Computed values

| Crystal | Case | Method | Remark | Result |
|---|---|---|---|---|
| α-cristobalite SiO2(101) surface with 4.9 single silanol groups per nm² | C atom (in C8H19HfN2O2; bonded to 3 H and C; C-C 1.49 Å) of the adsorbed product of the step O-Hf(NEtMe)3* + AcOH → O-Hf(NEtMe)2(OAc)* + HNEtMe (earlier: Hf(NEtMe)4 binds at O-H and loses NEtMe as HNEtMe), coverage 0.61 × 10¹⁴ cm⁻² | PBEsol ΔSCF on r2SCAN+rVV10 geometries | not checked against measurements; the product may have lower forms | C 1s binding energy minus that of C bonded to 3 H and C in gaseous AcOH -0.53 eV |
| bare monoclinic HfO2(-111) | C atom (bonded to H, C and S; one of 2 alike) of intact adsorbed thiophene, coverage 0.76 per nm² | HSE06 ΔSCF on r2SCAN+rVV10 geometries | not checked against measurements | core-level C 1s binding-energy shift (relative to C bonded to H, C and S in gaseous thiophene) -0.31 eV |